H_ad–Ti_Mo complex, free-standing 2H-phase MoSe2 single layer by HSE (remark: the same atoms are lower as another defect; not checked against measurements) -> formation energy when neutral (from hcp Ti, H2 gas and bcc Mo) 0.15 eV